First-principles data

With HSE06, we obtain for a pair made of S replacing O and Sc replacing Hf in monoclinic HfO2 (P2_1/c) (charge 0, spin 1/2, on the O site with 3 Hf at a mean 2.08 Å, about C1 symmetry, nucleus: O with 3 Hf at 2.08 to 2.15 Å, 2.99 Å from the atom with the most spin) (remark: this charge is never the stable one) an oxygen-17 hyperfine interaction tensor eigenvalue closest to zero of -3.19 MHz, a ¹⁷O principal hyperfine coupling constant (middle by magnitude) of -3.23 MHz, a principal component of A(¹⁷O) with the largest absolute value of -15.8 MHz and a core contribution to the ¹⁷O Fermi contact term of 3.28 MHz.